Calculated properties

r²SCAN+rVV10 gives the band of the Ge-H stretch of GeH bonded to Ge and two Si (2 modes per cell) at the reacting site after the step Cl* + H* → HCl(g) (with one atom from each of two neighbouring top atoms that aren't dimerised (GeH-Cl and GeH-H); each site atom also has an outer H) on otherwise H-passivated Si(001)-(2×1) surface (cell area 2.4 nm²) (remark: the product may have lower forms) a harmonic freq. (intensity-weighted avg.) of 2074 cm-1, a band position with Morse anharmonic correction of 1993 cm-1 and a harmonic frequency with H replaced by D of 1476 cm-1.
rev-vdW-DF2 gives the band of the O-H stretch of weakly hydrogen-bonded OH bonded to Si (one mode per cell) at the reacting site after the step O-H* + SiHCl3 → O-SiHCl2* + HCl on a-SiO2 (4.1 OH/nm²) (cell area 1.5 nm²) (remark: such values missed their lab check in r2SCAN+rVV10; one small patch, and a learned potential made the glass; the product may have lower forms) a harm. freq. of 3541 cm-1.